Calculated properties

When a Si dangling bond (backed by two Si and one O) with added NH2 near the interface of HfO2/SiO2 on Si(001) (interface 4 (lower Si(001) face in contact with SiO<sub>2</sub>), 0.5 Å into the Si) is calculated with DFT-HSE06 (remark: one site in one model; shallow levels aren't counted; a lower structure may be missing; its depth differs with its charge), the charge state of lowest formation energy over the whole Si band gap is 0.00 e.